Computed values

Q: What does r²SCAN+rVV10 give for cubic PbVO3 (Pm-3m) (remark: doubtful)?
A: The maximum site-projected spin moment is 1.059 Bohr magnetons.

Task: estimate the PBEsol result for CdMnSSe (Cm) (applied [010]–[001] shear of +3.6%).
Answer: maximum site-projected spin moment 4.100 Bohr magnetons, strain energy 1.207 meV/atom and shearing stress (τ) 0.447 GPa

Task: estimate the r2SCAN result for BaCrAlO4 (C2).
Answer: maximum site-projected spin moment 2.850 Bohr magnetons

Q: What does PBEsol give for MnSe (R-3m) ((0001) in-plane biaxial strain of -1.5%)?
A: The maximum site-projected spin moment is 4.043 Bohr magnetons.